## a-In–Ga–Zn–O with cation ratio In:Ga:Zn = 4:1:1, In atom (bonded to 5 O; 2.04 Å from the defect) at an O vacancy (charge +2; the missing O was bonded to 2 In and 2 Zn; nearest metals In at 2.0 Å, Zn at 2.4 Å, In at 2.7 Å, Zn at 2.8 Å and In at 3.4 Å)
LAK on r²SCAN geometries results
remark: such values missed their lab check, which had only other elements; a learned potential made the glass; includes a lasting rearrangement of the glass; the sign means little, as η is near 1
¹¹⁵In quadrupolar coupling constant C_Q: 287 MHz

## NO* adlayer on TiSi(210) (Si termination, b < c < a), surface cell area 0.97 nm²
RPBE//rev-vdW-DF2 results
remark: not checked against measurements; at best metastable in rev-vdW-DF2
coverage-averaged adsorption energy at 5.1/nm², per adsorbate, negative when stable: -2.09 eV
coverage-averaged adsorption energy at 6.2/nm², per adsorbate, negative when stable: -1.91 eV

## amorphous-phase InGaZnO₄, In atom (neighbours O at 2.12, 2.16, 2.17, 2.25, 2.38 and 2.39 Å; nearest metal Zn at 3.20 Å; 4.92 Å from the defect) at an O vacancy (charge +1; the missing O was bonded to 1 Ga and 3 Zn; nearest metals Zn at 1.8 Å, Zn at 1.9 Å, Zn at 2.6 Å, Ga at 3.0 Å and In at 3.4 Å)
HSE06 on r²SCAN geometries results
remark: a learned potential made the glass; this form is never the stable one in HSE06
s-like net spin within the atom's PAW radius: 0.002 electrons
p-orbital spin population in the atom's PAW sphere: 0.000 electrons
on-site d spin population (PAW sphere): 0.000 electrons

## NiSi2 (Fm-3m), free-standing 0.62 nm thick (111) film, 6 atomic layers, both faces Si-terminated and cut 0.78 Å above the next Ni layer, with 8 Cl atoms/nm² adsorbed in an ordered layer on the top face, 300 K, current along [1-21]
RPBE on rescaled r²SCAN geometries results
remark: not checked against measurements; for the clean film: a slightly lower magnetic state may exist
ballistic conductance normalised by that of the bare film for the same transport direction: 0.980